{"compound": "Rh interstitial migrating along the Σ3 (112)[1-10] symmetric tilt boundary of a bicrystal of CsCl-type RhAl", "method": "DFT (PBEsol)", "remark": "not checked against measurements", "migration energy along [1-10] [eV]": 0.68, "migration energy along [11-1] [eV]": 1.27, "excess migration barrier over bulk for the easiest direction [eV]": 0.14, "migration barrier in the easiest direction minus the bulk's, plus the segregation energy [eV]": -2.39}